r2SCAN run on GaInZn3O6 (space group R3m) finished: bulk modulus B0 = 167 GPa
r2SCAN run on CeTh2O6 (space group Immm) finished: calculated bandgap = 2.16 eV
band alignment (HSE06, as a correction to r2SCAN+rVV10) run on CoY3O6 (space group Cmc2_1), (1 1 0) face finished: HSE06 limiting barrier height for carriers from CdTe = 0.21 eV, HSE06 valence band offset (hole barrier) from CdTe at the most stable surface = 0.21 eV, HSE06 conduction band offset relative to CdTe for the most stable surface = 1.53 eV
HSE06 run on Zr5Hf3N8 (space group R-3m) finished: calculated bandgap = 0.00 eV
r2SCAN run on InPd3Sc4 (space group R-3m), (01-15) face finished: work function Φ = 3.65 eV
HSE06 run on wurtz-stannite MgCu2SiSe4 finished: calculated bandgap = 2.10 eV
r2SCAN+rVV10 run on NiTaB (space group Cmcm), (1 5 0) face, spin polarization neglected finished: work function Φ = 4.77 eV
r2SCAN run on Mg2Al2O5 (space group Ima2) finished: V/N = 9.7 Å3/atom
r2SCAN run on InScS3 (space group Cmc2_1), (0 1 0) face (remark: on (010), next to In and S) finished: r2SCAN E_act for surface dissociation of H2 (gas-phase initial state) = 1.766 eV, DFT-r2SCAN energy of side-by-side H2 dissociation products = 0.78 eV, r²SCAN transition state energy for dissociative chemisorption of H2 = 1.77 eV
the study of doping limits (r2SCAN, against HSE06's band edges) run on lautite (CuAsS) (space group Pnma) finished: n-type Fermi-level limit below EC = -0.16 eV, p-type Fermi-level pinning energy above the valence-band maximum = -1.31 eV, lesser of the p-type doping limit above EV and the n-type doping limit below EC = -1.31 eV
r2SCAN run on Sr4MnTi3O12 (space group Im-3m) finished: V/N = 11.7 Å3/atom
r2SCAN+rVV10 run on NaRb8 (space group I4/mmm) finished: bulk modulus B0 = 3 GPa
r2SCAN run on CaBa3O4 (space group Amm2) finished: net magnetic moment μ = 0.00 μB/atom
r2SCAN run on CdCuF4 (space group I4/mcm) finished: ρ_calc = 5.73 g/cm³, decomposition energy (negative if stable) = -11 meV/atom, cohesion energy = 3.59 eV per atom
r2SCAN run on Sc17B36Te (space group R-3m) finished: V/N = 10.1 Å3/atom
HSE06 run on GaGeO3 (space group P-31m) finished: calculated bandgap = 3.91 eV
HSE06 run on Bi14Te13S8 (space group R3) finished: calculated lowest direct bandgap = 0.79 eV
r2SCAN+rVV10 run on Nb2SrO4 (space group Pbcm), (0 1 0) face finished: semi-local DFT electron affinity (EA) = 0.95 eV, ionization potential (semilocal DFT) = 2.25 eV
r2SCAN run on SrHfGeO5 (space group C2/c) finished: ρ_calc = 6.22 g/cm³, decomposition energy (negative if stable) = -16 meV/atom, cohesion energy = 6.30 eV per atom
r2SCAN run on Zr18B (space group R-3m) finished: net magnetic moment μ = 0.00 μB/atom
r2SCAN run on PtAs (space group P-3m1), (0001) face finished: surface energy = 0.53 J m-2
r2SCAN run on Ag3NbSe4 (space group P-43m) finished: ρ_calc = 5.09 g/cm³, decomposition energy (negative if stable) = -40 meV/atom, cohesion energy = 3.64 eV per atom
BEEF-vdW run on BiGd3O3 (space group C2/m), compare: mixture finished: DFT formation energy E_form (BEEF-vdW) = -2.765 eV per atom, Bayesian error estimate for the energy of formation (BEEF-vdW) = 0.221 eV per atom, uncertainty in the energy above the competing-phase mixture = 10 meV/atom, ensemble probability of stability against decomposition into its competing phases = 75 %
r2SCAN run on Zr3O (space group P6_322) finished: net magnetic moment μ = 0.00 μB/atom
r2SCAN run on Sr3PtZn2 (space group Pnma) finished: bulk modulus B0 = 29 GPa
r2SCAN run on RuInSr2O6 (space group P2_1/c), interstitial He atom finished: binding energy for single-He insertion = -1.50 eV
r2SCAN run on GaY3O6 (space group Cmc2_1) finished: net magnetic moment μ = 0.00 μB/atom
r2SCAN+rVV10 run on BiAsS3 (space group Pnma) finished: ΔHf = -0.27 eV per atom
r2SCAN run on PdTlSe (space group C2/m) finished: ρ_calc = 8.57 g/cm³, decomposition energy (negative if stable) = 22 meV/atom, cohesion energy = 3.30 eV per atom, total DOS at the Fermi energy = 0.07 per eV per atom
r2SCAN run on Sc2SiSe (space group I4_1/amd) finished: ρ_calc = 3.98 g/cm³, decomposition energy (negative if stable) = 52 meV/atom, cohesion energy = 5.14 eV per atom, total DOS at the Fermi energy = 0.15 per eV per atom
r2SCAN+rVV10 run on Pd3CeSe4 (space group Pm-3n) (remark: the magnetic order is undecided) finished: largest local moment = 0.91 μ_B, μ_0M_s = 0.00 T, absolute value of the spin polarization at EF = 0.00 %
r2SCAN run on Nb5Ba2O9 (space group P4/mmm) finished: net magnetic moment μ = 0.00 μB/atom